First-principles data

compound & symmetry & theory & remark & computed bandgap [eV] \\
\hline
cesium calcium bromide (Cs$_{2}$CaBr$_{4}$) & I4/mmm & G0W0 with spin-orbit coupling & - & 7.19 \\
magnesium scandium chromium sulfide (Mg$_{2}$Sc$_{3}$CrS$_{8}$) & R$\bar{3}$m & HSE & - & 2.60 \\
gadolinium copper oxide (Gd$_{3}$CuO$_{6}$) & P$\bar{1}$ & HSE & - & 2.20 \\
LiSrBS$_{3}$ & Pnma & HSE & - & 3.42 \\
Ag$_{2}$ZnSiTe$_{4}$ & I$\bar{4}$2m & HSE & - & 0.95 \\
holmium rhodium antimonide (HoRh$_{6}$Sb$_{4}$) & P$\bar{6}$m2 & r²SCAN & 4f levels left out & 0.00 \\
MgBe2P2 & P-3m1 & HSE & - & 1.27 \\
ordered CdGeAs$_{1.5}$P$_{0.5}$ & C2 & HSE & - & 0.73 \\